Computed values

With r²SCAN+rVV10, we obtain for LiBa2BiO (P4/mmm) a bulk modulus of 43 GPa.
Calculations on Fe2Se3 (C2/m, no. 12) with r²SCAN+rVV10 yield a theoretical least direct gap of 0.63 eV.
Calculations on MnTiN2 (P3m1, no. 156) with r2SCAN meta-GGA yield a shear modulus of 76 GPa and a Young's modulus of 202 GPa.
With r2SCAN meta-GGA, we obtain for LiCo4Mn5Al5P5N20 (I-4, no. 82) a density of 4.36 g/cm³, an energy above competing phases of 0 meV/atom, a cohesive energy of 5.00 eV/atom and a states at Fermi level of 0.16 per eV per atom.
With GW (G0W0@r²SCAN), we obtain for Tm3Y13O24 (P1) (remark: 4f levels left out) a theoretical band gap of 6.2 eV.
With r2SCAN meta-GGA, we obtain for Sr5Sn2Ge (I4/mcm, no. 140) (remark: the magnetic order is undecided) a net magnetic moment of 0.0 μB per atom.
Calculations on Bi2FeO5 (P21, no. 4) with r²SCAN+U yield a volume of 14 Å³ per atom.
Calculations on Sc7N (P21, no. 4) with r2SCAN meta-GGA yield a net magnetic moment of 0.6 μB per atom.
With r2SCAN meta-GGA, we obtain for Ti3B2 (Pnnm, no. 58) a volume of 12 Å³ per atom.
Calculations on Mn3Cr2Ge3O12 (Ia-3d, no. 230) with r²SCAN+U yield a density of 5.16 g/cm³ and an energy above competing phases of 10 meV/atom. Experimentally, Mn3Cr2Ge3O12 (Ia-3d) has a density of 5.197 g/cm³ (garnet, X-ray density).
With r2SCAN meta-GGA, we obtain for LiCo2Al (I4/mmm, no. 139) a shear modulus of 70 GPa and a Young's modulus of 175 GPa.
With r2SCAN meta-GGA, we obtain for Ca3RhBi3 (Pnma, no. 62) a formation energy of -0.7 eV per atom.
Calculations on Cs5ZrTiF13 (P3m1, no. 156) (start: r²SCAN) with derived from DFT (r²SCAN) yield a band gap of the r2SCAN run from which G0W0 starts of 3.14 eV.
Calculations on BeMnAl2O6 (Pna21, no. 33) with HSE06 hybrid DFT yield a theoretical band gap of 3.9 eV.
With r2SCAN meta-GGA, we obtain for Pd13Cu19 (Fm-3m, no. 225) a net magnetic moment of 0.0 μB per atom.
Calculations on NdCrOTe (P4/nmm, no. 129) with r2SCAN meta-GGA yield a formation energy of -2.0 eV per atom.